Calculated properties

WV₂TiO₁₀ (#31) by PBEsol (remark: doubtful) => effective mass of electrons 1.51 mₑ
Sn₂SiGeO₈ (#44) by LDA => effective mass of electrons 0.24 mₑ
Na4Ag2SbAs (Amm2) by revPBE (remark: doubtful) => effective mass of electrons 0.21 mₑ
PtSnZr₂S₈ (#12), isolated sheet, number of layers: 1 by r²SCAN+D3(BJ) => effective mass of electrons 0.41 mₑ